| Crystal | Symmetry | Theory | Remark | Energy of mixing ΔE_mix (reference states: PbSn3S4 and PbSn3Se4, both in space group Pm) [meV atom⁻¹] |
|---|---|---|---|---|
| ordered PbSn3Se3.5S0.5 | Cm | DFT (LDA) | doubtful: it includes the strain energy of another functional's geometry | 4.434 |